* rock-salt magnesium selenide, +4.5% isotropic strain within the (110) plane: r²SCAN V/N 21.8 Å³ per atom
* calcium magnesium oxide (CaMgO2) (#129): GGA-PBEsol V/N 12.6 Å³ per atom
* Au2HgGeTe4 (I-42m): r²SCAN softest optical mode frequency at q = 0 (negative if unstable) 10.01 cm-1
* Sc3AlN4 (#139), +1% equibiaxial strain in (001), other strain components zero: vdW-DF-cx energy relative to the unstrained structure 3.062 meV atom⁻¹, average in-plane stress (σ_xx + σ_yy)/2 (tensile > 0) 4.846 GPa